Simulation summary

r2SCAN+U predicts that orthorhombic Sr2MoO4 (Immm) has a shear modulus of 75 GPa and a Young's modulus of 191 GPa.
r2SCAN+rVV10 predicts that NiP4F12 (I-43m) has a shear modulus of 3 GPa and a Young's modulus of 8 GPa.
r2SCAN meta-GGA predicts that Ti4SiAs3 (P-6m2) has a shear modulus of 73 GPa and a Young's modulus of 183 GPa.
r2SCAN+rVV10 predicts that Cs2Mg8Te9 (Pm-3m) has a shear modulus of 10 GPa and a Young's modulus of 26 GPa.
r2SCAN meta-GGA gives orthorhombic Sc2GeS5 (Imm2) a shear modulus of 34 GPa and a Young's modulus of 83 GPa.
r2SCAN meta-GGA predicts that triclinic Gd2Si2O7 has a shear modulus of 52 GPa and a Young's modulus of 137 GPa.
r2SCAN meta-GGA gives rhombohedral Si17C18 (R3) a shear modulus of 205 GPa and a Young's modulus of 474 GPa.
Measurements on AlB2 (P6/mmm) find a Young's modulus of 412 GPa. r2SCAN meta-GGA gives hexagonal AlB2 (P6/mmm) a shear modulus of 125 GPa and a Young's modulus of 309 GPa.
r2SCAN meta-GGA predicts that ZnTi6N4 (Cmcm) has a shear modulus of 128 GPa and a Young's modulus of 320 GPa.
r2SCAN meta-GGA gives monoclinic Cu2ZnSiSe2S2 (C2) a shear modulus of 35 GPa and a Young's modulus of 91 GPa.
r2SCAN meta-GGA gives Ge9O3N10 (P21/m) a shear modulus of 51 GPa and a Young's modulus of 135 GPa.
r2SCAN meta-GGA predicts that dolomite-type BaTi(BO3)2 (R-3) has a shear modulus of 47 GPa and a Young's modulus of 124 GPa.
r2SCAN+rVV10 gives monoclinic Ag2ZnGeTe4 (Pc) a shear modulus of 17 GPa and a Young's modulus of 45 GPa.
r2SCAN meta-GGA gives hexagonal Sc2InP (P63/mmc) a shear modulus of 45 GPa and a Young's modulus of 111 GPa.
r2SCAN meta-GGA predicts that orthorhombic LuYInSbO7 (Imma) has a shear modulus of 96 GPa and a Young's modulus of 245 GPa.
r2SCAN meta-GGA gives LaAgOTe (P4/nmm) a shear modulus of 33 GPa and a Young's modulus of 85 GPa.